Y5RhPd4 (1 0 1) [P4/mmm, tetragonal], 10.1 Å thick film by hybrid DFT (HSE06) -> work function φ 3.47 eV